La2SbO (P4/nmm) by r²SCAN -> ξ_clean (r²SCAN) 946 nm, clean-limit London penetration depth 73 nm, electron–phonon coupling constant times mean square phonon energy in r2SCAN 179 meV², logarithmic moment ω_log of the Eliashberg spectral function at the r2SCAN level 13.1 meV
LiPt7 (Fm-3m) by r²SCAN -> ξ_clean (r²SCAN) 661 nm, intrinsic London penetration depth calculated with r²SCAN 35 nm, electron–phonon coupling constant times mean square phonon energy in r2SCAN 86 meV², logarithmic moment ω_log of the Eliashberg spectral function at the r2SCAN level 12.0 meV
Nd4SbTe3 (No. 139) by r²SCAN -> ξ_clean (r²SCAN) 3387 nm, intrinsic London penetration depth calculated with r²SCAN 53 nm, electron–phonon coupling constant times mean square phonon energy in r2SCAN 48 meV², logarithmic moment ω_log of the Eliashberg spectral function at the r2SCAN level 9.3 meV, μ₀H_c(0 K) 1 mT
NdNiRuGe2 (neodymium nickel ruthenium germanide) (No. 129) by r²SCAN -> ξ_clean (r²SCAN) 543 nm, intrinsic London penetration depth calculated with r²SCAN 58 nm, electron–phonon coupling constant times mean square phonon energy in r2SCAN 135 meV², logarithmic moment ω_log of the Eliashberg spectral function at the r2SCAN level 14.0 meV